First-principles data

Crystal  Symmetry  Functional  Calculated E_gap [eV]
Ge6 Si1 Sn1  Cm  GFN1-xTB (tight binding)  0.00